First-principles data

Crystal & Theory & Result \\
\hline
AlSb(110)/Sr$_{3}$V$_{2}$O$_{8}$(01-12) & r2SCAN+rVV10 & separation work 0.876 J/m²; shortest nearest-neighbour distance across the interface 1.77 angstrom; potential step due to the interface dipole 1.45 eV \\
Sm(0001)/Ir(111) & r2SCAN+rVV10 & separation work 4.59 J/m²; shortest nearest-neighbour distance across the interface 2.61 angstrom; work function difference (Sm minus Ir) -2.23 eV \\